DFT results

* diamond cubic Si (Fd-3m, cubic), Re on a lattice site, charge 0, spin 1/2, about D2d symmetry, nucleus: Si with 4 Si at 2.35 to 2.37 Å, 3.86 Å from the atom with the most spin, mean of 4 alike: HSE06 hybrid DFT (remark: a mean over unlike nuclei or directions; the isotropic part lacks core polarization) ²⁹Si A-tensor principal component of least magnitude -6.59 MHz, intermediate-magnitude principal value of the ²⁹Si hyperfine tensor -6.62 MHz, ²⁹Si principal hyperfine coupling constant of largest magnitude -9.84 MHz
* beta-Si3N4 (P63/m), Y on Si's site, charge 0, spin 1/2, about Cs symmetry, nucleus: Si with 4 N at 1.70 to 1.73 Å, 1.73 Å from the atom with the most spin: HSE06 hybrid DFT (remark: the isotropic part lacks core polarization) ²⁹Si A-tensor principal component of least magnitude 23.4 MHz, intermediate-magnitude principal value of the ²⁹Si hyperfine tensor 23.7 MHz, ²⁹Si principal hyperfine coupling constant of largest magnitude 24.7 MHz
* 4H-SiC, Ti interstitial defect, 4H polytype, charge +1, spin 3/2, about C3v symmetry, nucleus: Si with 4 C at 1.88 to 1.89 Å, 3.68 Å from the atom with the most spin, mean of 3 alike: HSE06 hybrid DFT (remark: the isotropic part lacks core polarization) ²⁹Si A-tensor principal component of least magnitude -3.71 MHz, intermediate-magnitude principal value of the ²⁹Si hyperfine tensor -3.74 MHz, ²⁹Si principal hyperfine coupling constant of largest magnitude -5.00 MHz
* low quartz (SiO<sub>2</sub>), silicon–oxygen divacancy (Vac<sub>Si</sub>–Vac<sub>O</sub>), charge +1, spin 1/2, about C1 symmetry, nucleus: Si with 4 O at 1.60 to 1.64 Å, 4.33 Å from the atom with the most spin: HSE06 hybrid DFT (remark: this charge is never the stable one; the isotropic part lacks core polarization) ²⁹Si A-tensor principal component of least magnitude 0.88 MHz, intermediate-magnitude principal value of the ²⁹Si hyperfine tensor 1.66 MHz, ²⁹Si principal hyperfine coupling constant of largest magnitude 1.75 MHz